Simulation summary

rev-vdW-DF2//r²SCAN+rVV10 predicts that the reaction [CH3S]* + MoO2Cl2 → Cl* + [CH3S]MoO2Cl at a full inhibitor layer of methanethiol (bound by MeSH → CH3S* + ½ H2; 7.8 per nm²), less one molecule per cell, on bare molybdenum(110) (1.54 nm² cell) (remark: not checked against measurements) has a reaction energy from the separated reactants to the separated products of 0.54 eV. r²SCAN+rVV10//rev-vdW-DF2 predicts that the elementary step CH2NH2* → CH2NH* + H* at the Ni/Si-terminated (111) surface of NiSi (remark: not checked against measurements) has a ΔEr (each adsorbed species calculated separately) of -0.72 eV.